Within DFT-r2SCAN, cubic Lu3 O1 Y1 in Pm-3m (P = 0.5 GPa) (remark: without LO-TO splitting) is found to have an ω<sub>max</sub>(Γ) of 248 cm⁻¹.